Within RPBE on r2SCAN geometries, vacancy-mediated Bi diffusion in NbB2 in P6/mmm (Nb-site substitutional–vacancy pair, vacancy also on the Nb site) (remark: the same calculation in r2SCAN missed its lab check) is found to have a diffusion activation energy at constant vacancy concentration of 5.28 eV.
Within r2SCAN with half a core hole, an O atom (neighbours Ga at 1.77 Å (which has 4 O), Ga at 1.79 Å (4 O); 2.09 Å from the defect) at an O vacancy (charge +2; the missing O was bonded to 3 Ga; nearest metals Ga at 1.6 Å, Ga at 2.2 Å, Ga at 2.6 Å, Ga at 3.3 Å and Ga at 3.4 Å) in amorphous Ga-Zn oxide (Ga:Zn = 5:1) (1 eV broadening, energy scale calibrated to ZnO's measured peak) (remark: such values missed their lab check; a learned potential made the glass; includes a lasting rearrangement of the glass) is found to have a rising-edge energy at 0.25 Mb in the O K-edge absorption spectrum of 531.97 eV, an O K-edge XAS intensity-weighted average energy (IWAE, 528–548 eV) of 538.68 eV, a location of the 1st of 2 maxima in the O K-edge absorption cross-section of 535.6 eV and an O K-edge absorption peak energy (2nd of 2 peaks) of 543.5 eV.
Within HSE06 on r2SCAN geometries, a Ga atom (bonded to 4 O; 3.51 Å from the defect) at an O vacancy with one H 2.3 Å away (charge -1; as H on metal; the missing O was bonded to 1 In and 3 Ga; the metals nearest to the vacant site are Ga at 1.6 Å, Ga at 1.7 Å, Ga at 2.3 Å, In at 2.7 Å and Ga at 3.3 Å) in In-Ga-O in the amorphous phase (In:Ga at. ratio 1:2) (remark: such values missed their lab check; a learned potential made the glass; metals trap two of the electrons, and in HSE06 such forms are almost never as stable as charge +1) is found to have a NQCC C_Q for Ga-71 of 27.0 MHz.
Sn on Hf's site next to Sn on Hf's site in monoclinic HfO2 in P21/c (charge -1, spin 1/2, about C1 symmetry, nucleus: O with 3 Hf at 2.12 to 2.20 Å and 1 Sn at 2.36 Å, 2.36 Å from the atom with the most spin) was studied in PBEsol on HSE06 geometries (remark: this charge is never the stable one; the sign means little, as η is near 1), where its ¹⁷O CQ equals -0.90 MHz.
Within r2SCAN on r2SCAN+rVV10 geometries, an N atom (in C2H7NSi; bonded to 2 C and Si; accepting an H bond from O) of the adsorbed product of the step O-H* + O-SiH(NMe2)2* → (O)2SiH(NMe2)* + HNMe2 (earlier: SiH(NMe2)3 binds at O-H and loses NMe2 as HNMe2) on hydroxylated α-Al2O3(0001), with 15.3 bridging OH per nm² (coverage 0.73 per nm²) (remark: the product may have lower forms) is found to have a Q_Bader of N (ground state) of -1.47 e, a q_Bader(N) with the core hole (hole charge included) of -1.31 e and a Bader electron gain ΔN of the adsorbate in response to core ionization (overestimates the transferred charge) of 0.17.
Within r2SCAN+rVV10//rev-vdW-DF2, the reaction Rh(EtCp)(cod)* → Rh(cyclo[C(CHCH3)CHCHCHCH])(cod)* + H* on Rh(111) precovered with 7.6 O per nm² (1.57 nm² cell, cod: 1,5-cyclooctadiene) (remark: the same calculation in rev-vdW-DF2 missed its lab check on clean surfaces' barriers; includes a transfer of charge that depends on the cell, and is probably overstated; the layer has a lower arrangement that the search missed; the layer rearranges into a higher form than its reference, and a lower one may exist; the search may have missed a lower arrangement of the layer; the slab's lower magnetic state isn't used) is found to have an activation barrier relative to the adsorbed reactant of 0.41 eV.
Within r2SCAN+rVV10, Sr-Si co-doped h-BN-like AlN (12.5% Sr, 12.5% Si of cation sites), constrained to be planar (σ = 0, single SQS configuration, Al36Sr6Si6N48) is found to have a cell volume per cation of 21.47 Å3 and a c/a ratio of 1.275.
Within r2SCAN, an O atom (bonded to 1 In, 1 Ga and 1 Zn; 3.62 Å from the defect) at interstitial H (charge +1; as a hydroxyl; nearest metals Ga at 2.4 Å, Zn at 2.5 Å, In at 2.9 Å, Zn at 3.0 Å and Ga at 3.3 Å) in amorphous InGaZnO4 (cooled at 3 K/ps) (remark: not checked against measurements; a learned potential made the glass; without the cell's charged background, about 0.2 eV higher per unit of positive charge; with the core hole its sign may differ) is found to have an initial-state ΔBE(O 1s) vs. the O mean in the defect-free film of 0.13 eV and a defect-induced initial-state shift in the O 1s binding energy of the same atom of 0.00 eV.
the reaction Ni(tmeda)Cl2(g) + SiH(CH3)3(g) → Ni(s) + SiCl2(g) + 7/2 C2H2(g) + 2 HCN(g) + 17/2 H2(g) (tmeda: tetramethylethylenediamine) was studied in optB88-vdW//rev-vdW-DF2 (remark: this method missed its lab check, putting depositions too far uphill), where its ZPE-uncorrected reaction energy (electronic energies only) equals 15.89 eV, its Gibbs reaction energy at 200 °C, all gases at 1 bar each equals 4.79 eV, its Gibbs reaction energy at 300 °C, all gases at 1 bar each equals 2.94 eV and its Gibbs reaction energy at 400 °C, all gases at 1 bar each equals 1.06 eV.
a single In adatom on TiN(111), with a full layer of O in the places of the next N was studied in transition-state theory on rev-vdW-DF2 with r2SCAN+rVV10's prefactor (remark: the same calculation in r2SCAN+rVV10 missed its lab check on barriers; an idealized termination; only a scale, as the barrier is under 3 kT), where its k_hop per path along the easiest direction (T = 25 °C) equals 2.1e+11 s⁻¹, its k_hop per path along the easiest direction (T = 100 °C) equals 2.9e+11 s⁻¹, its k_hop per path along the easiest direction (T = 250 °C) equals 4.2e+11 s⁻¹ and its k_hop per path along the easiest direction (T = 400 °C) equals 5.2e+11 s⁻¹.
An ordered monolayer of the amine C4H11N (R-NH2 → RNH2*, R = butyl) on bare CoSi2(111), ending in a Si-Co-Si trilayer (packing density 3.28 molecules/nm², 2 per supercell) was studied in r2SCAN+rVV10 on rev-vdW-DF2 geometries (remark: this kind of calculation missed its lab check; such changes were mostly too negative; not every molecule is bonded to the surface), where its work function shift ΔΦ on coating equals -2.24 eV.
Within r2SCAN+rVV10, the band of the antisymmetric Si-C stretch of C bonded to four Si (mixed with the rock of SiH3 bonded to Si; rock of SiH2 bonded to C and Si; the lower in wavenumber of 2 such; one mode per cell) at the reacting site after the step Si2H6(g) → Si2H5* + H* (at the two atoms of one dimer (bare Si and bare C)) on adsorbate-free Si(001)-(2x1) (2.4 nm² surface cell) (remark: the product may have lower forms) is found to have a bond length averaged over the stretching bonds of 1.950 Å and a longitudinal interatomic force constant (Cartesian IFC) of the bond of 7.8 eV/Å².
Within RPBE, NiSi in Pnma (MnP-type structure, axes b < a < c, in uniaxial strain normal to (010), lateral lattice held) (remark: not well converged with the k-mesh, so an early peak may not be real; past the first instability in r2SCAN) is found to have a true stress at 37% elongation of 30.4 GPa and a true stress at 39% elongation of 29.8 GPa.
Within r2SCAN+rVV10 + harmonic transition-state theory on rescaled rev-vdW-DF2 geometries and vibrations, outward migration of B at the δ-Ni2Si(100) surface with Ni termination (cell axes with b < a < c, 1.9 B/nm², from the most stable site within the top 2.15 Å out to the most stable site on the surface) (remark: not checked against measurements) is found to have a log₁₀[k(200 °C)/s⁻¹] of -1.9, a log₁₀[k(300 °C)/s⁻¹] of 0.6 and a log₁₀[k(400 °C)/s⁻¹] of 2.4.
Within PBEsol, Cl diffusion along the Σ5 (210)[001] symmetric tilt grain boundary in bcc Mo (remark: the same calculation in r2SCAN missed its lab check; may depend on the cell's width) is found to have an E_seg relative to the most stable bulk Mo site (negative = bound) of -2.37 eV.
the reaction H2* → 2 H* on Al/Ni-terminated NiAl(110) precovered with 4.3 N(CH3)2 per nm² (supercell area of 0.94 nm²) was studied in rev-vdW-DF2 (remark: this method missed its lab check on clean surfaces' barriers; the barrier may be far too high, as the path may not begin at the reactant's lowest pose; any barrier to entering the layer is left out), where its apparent activation energy relative to the gas-phase reactant equals 0.23 eV.
Within HSE06, a Ni-on-Li substitution (Ni_Li) in ferroelectric LiTaO3 (remark: less sure for a partly filled d or f shell; a charge may not be stable; the host's gap is unsure; this method missed its lab check) is found to have a (3+/2+) level relative to the valence band maximum of 1.17 eV, a (3+/2+) level's depth below the conduction band minimum of 4.26 eV, a (2+/1+) level relative to the valence band maximum of 1.23 eV and a (2+/1+) level's depth below the conduction band minimum of 4.20 eV.
Within r2SCAN, an O atom (bonded to 2 In and 1 Zn; to 3 In and 1 Zn without the defect; 2.91 Å from the defect) at an O vacancy holding two H (charge +2; as one H on metal and a hydroxyl; the missing O was bonded to 1 In and 3 Zn; nearest metals In at 1.9 Å, Zn at 2.2 Å, Zn at 2.2 Å, Zn at 2.3 Å and In at 3.3 Å) in In-Zn-O in the amorphous phase (In:Zn at. ratio 1:3) (remark: such values missed their lab check; a learned potential made the glass) is found to have a NQCC C_Q for ¹⁷O of -2.41 MHz and an EFG asymmetry parameter η of 0.57.
the third intermediate in the aqueous cleavage of the Si-N bond of SiF3-NHSi(OH)3 (a cluster model of silicon nitride) by F⁻ (3 further explicit waters, etchant at 1 mol/L, associative path; at this point: adduct) was studied in B3LYP-D4/C-PCM, where its Si–N(leaving group) distance equals 1.986 Å, its d(Si–O) of the new bond equals 1.771 Å and its angle between the newly formed bond and the leaving-group bond equals 86 degrees.
An O atom (bonded to 3 Al at 1.80 to 1.84 Å; 3.0 Å from the defect's centre; 1.8 Å into the amorphous Al2O3 from the interface) at an As dangling bond (backed by one Al, one Ga and one In) with O in place of the As (charge 0; 0.7 Å into the In0.5Ga0.5As from the interface) in a stack of Al2O3 on the As-terminated (001) face of In0.5Ga0.5As was studied in HSE06 ΔSCF (remark: atoms' shifts narrowly missed their lab check; one small model of the interface; the alloy is an ordered stand-in), where its O 1s chemical shift from the average binding energy in the bulk-like region of the amorphous Al2O3 in the absence of the defect equals -0.39 eV.
Within r2SCAN+rVV10, the etch step (*Ge)2GeF2 + HF(g) + HF(g) → (*Ge)GeF3 + *GeH + HF(g) (HF breaking the Ge-Ge back bond, with a second HF as the proton's relay; once the site has reacted with 1 HF) on H-covered Ge(111) with one adatom bound to each topmost Ge (cell area 1.25 nm²) is found to have a change in surface-normal dipole per cell at the TS vs. the pre-reaction surface (outward positive) of -0.12 e Å and a change in outward dipole moment per cell after the reaction step and removal of any gaseous product, relative to the surface before the step of -0.16 e Å.
Within PBEsol on HSE06 geometries, B on Mg's site next to a vacancy of O in MgO in Fm-3m (charge +2, spin 1/2, about Cs symmetry, nucleus: Mg with 5 O at 2.03 to 2.21 Å, 3.05 Å from the atom with the most spin, mean of 2 alike) (remark: the isotropic part lacks core polarization) is found to have an isotropic HFCC of magnesium-25 of -19.3 MHz and a ²⁵Mg axial hyperfine parameter b (A∥ = a + 2b) of -1.55 MHz.
AlFI2 adsorbed on Al-terminated D023-ZrAl3(110) was studied in RPBE//rev-vdW-DF2 (remark: the same calculation in rev-vdW-DF2 missed its lab check), where its ΔE_ads (negative for stable adsorption) equals -1.73 eV and its energy of formation from Al(s), HF(g), HI(g) and H2(g) equals -4.68 eV.
An ordered monolayer of the carboxylic acid C7H5F9O2 (R-COOH → RCOO* + H*, R = 1H,1H,2H,2H-perfluorohexyl, H* on a surface anion) on bare monoclinic ZrO2(-111) substrate (packing density 2.25 molecules/nm², 1 per supercell) was studied in rev-vdW-DF2 (remark: this kind of calculation missed its lab check; such changes were mostly too negative), where its vacuum level shift ΔE_vac on coating, excluding band bending equals -0.68 eV.